Simulation summary

Compound, Symmetry, Case, Method, Remark, Result, expt.
Sr8Al12O24TeSe, P-43m, -, HSE, -, formation enthalpy -3.09 eV/atom, -
BaHo2O4, Pnma, -, r²SCAN, -, average volume per atom 15.3 Å³/atom, -
CaSeO3 (calcium selenite), P21/c, -, r²SCAN, -, magnetic moment per atom 0.00 μ_B/atom, -
ZrAuZn, P63/mmc, (0001)-oriented surface, r²SCAN, "on (0001), with the saddle 0.56 eV below the gas", kinetic barrier to dissociative adsorption of H2O gas with the r2SCAN meta-GGA 0.00 eV, -
Dy2Cu12Ga5, R-3m, (0001)-oriented surface, r²SCAN, -, specific surface energy 1.45 J m-2, -
NiCu3, Pm-3m, -, r²SCAN, -, magnetic moment per atom 0.00 μ_B/atom, -
TaMnSi, P-62m, (131) surface, r²SCAN, "on the MnSi side of (131), with the saddle 0.68 eV below the gas", kinetic barrier to dissociative adsorption of H2 gas with the r2SCAN meta-GGA 0 eV, -
ErAlO3, Pnma, -, r²SCAN, -, formation enthalpy -3.69 eV/atom, -
Zr3CTe, Cmcm, -, r²SCAN, -, elongation of the crystal's equilibrium form 1.27; flatness of the Wulff polyhedron 1.5; surface area fraction of the dominant form on the equilibrium crystal shape 32.1 %; average surface energy of the equilibrium crystal shape 1.31 J m-2; nanoparticle formation energy (size 5 nm) -0.691 eV/atom; sphericity of the equilibrium crystal shape 0.89, -
CuIn3Sb2Te2, P-4m2, (001) surface, r²SCAN+rVV10, -, electron affinity χ from a semilocal functional 4.57 eV; semilocal ionization energy 4.85 eV, -
tetradymite-type Sb2Te2Se, -, -, r²SCAN+rVV10, -, "exfoliation energy 19.9 meV/Å^2; ionisation energy of a free-standing layer 5.084 eV; 2D magnetization M2D of a freestanding layer 0 μB per nm²; calculated monolayer Eg,dir − Eg 0.21 eV; calculated Eg(monolayer) − Eg(bulk) 0.66 eV", -
β-aluminum titanate, -, -, DD-r²SCANH, -, calculated bandgap energy 5.93 eV, -
Cu15AuSi8Se16S8, P1, -, r²SCANh, -, calculated bandgap energy 1.76 eV, -
orthorhombic LuGaO3, -, -, r²SCAN, -, density ρ 9.12 g/cm^3; energy relative to competing phases 35 meV per atom; cohesion energy 6.11 eV/atom, LuGaO3 (phase not stated): density = 8.8 g/cm³
half-Heusler MgPdSb, -, -, r²SCAN+rVV10, -, magnetic moment per atom 0.00 μ_B/atom, -
SrMg6In4, P-6m2, -, r²SCAN+rVV10, -, elongation of the crystal's equilibrium form 1.15; flatness of the Wulff polyhedron 1; surface area fraction of the dominant form on the equilibrium crystal shape 49 %; average surface energy of the equilibrium crystal shape 0.755 J m-2; nanoparticle formation energy (size 5 nm) -0.081 eV/atom; sphericity of the equilibrium crystal shape 0.96, -
Ag3Rh2IrS6, C2/m, "neutral Va_S defect, S-rich", r²SCAN, -, defect formation enthalpy ΔHf 2.22 eV, -
α-phosphorus sesquisulfide, Pnma, -, HSE, -, calculated Eg^dir 3.36 eV, -
Zr8O2N3, R-3m, (01-12) surface, r²SCAN, -, H2 adsorption energy ΔE_ads in the molecular state from r2SCAN -0.21 eV, -
Cs3Au2, Pnma, (101) surface, r²SCAN, -, specific surface energy 0.14 J m-2, -
Li2SrI4, C2/m, -, r²SCAN+rVV10, -, formation enthalpy -1.59 eV/atom, -
B20 AuBe, -, (201)-oriented surface, r²SCAN, -, specific surface energy 1.30 J m-2, -
Ir2HfSi, Cmcm, -, r²SCAN, -, density ρ 16.06 g/cm^3; energy relative to competing phases 25 meV per atom; cohesion energy 7.33 eV/atom; N(EF) 0.57 per eV per atom, -
Ba2As2Se5, P21, -, r²SCAN, -, density ρ 5.02 g/cm^3; energy relative to competing phases -41 meV per atom; cohesion energy 3.71 eV/atom, -
Y3Pt4Ge6, P21/m, -, r²SCAN, -, shear modulus G 41 GPa; Young's modulus (Y) 111 GPa, -
ZrNbC2, R-3m, dilute F solute, r²SCAN, -, E_sol(F_C) -3.27 eV; enthalpy of solution of F substituting for C at the solubility limit 1.31 eV; change in supercell volume on replacing one carbon atom with fluorine 4.3 Å3, -
BiCuTe2, Pnma, -, r²SCAN+rVV10, -, bulk modulus K 42 GPa, -
GdIrCu, Imma, -, r²SCAN+rVV10, -, bulk modulus K 156 GPa, -
CrNiP, Pnma, (210)-oriented surface, RPBE, "on (210), next to Cr and Ni, at a higher saddle than the lowest, with the bond at 1.78 Å", DFT-RPBE transition state energy for dissociative chemisorption of N2 2.985 eV, -
LaCu3O4, Pm-3n, -, r²SCAN, -, maximum magnetic moment on an individual atom 0.38 μ_B; Js 0.00 T; abs(P(EF)) 0.00 %; energy gain of the FM state over the most stable alternative spin configuration -10 meV per magnetic atom, -
V3W2O12, Pbcn, -, r²SCAN+U, -, average volume per atom 15.9 Å³/atom, -
schmitterite (uranyl tellurite), Pbcm, (100)-oriented surface, r²SCAN+rVV10, the crystal distorts in a learned potential, electron affinity χ from a semilocal functional 4.13 eV; semilocal ionization energy 6.53 eV, -